First-principles data

- the Σ11 (332)[1-10] symmetric tilt grain boundary in diamond-cubic C: DFT-r2SCAN shortest C-C distance 1.47 Å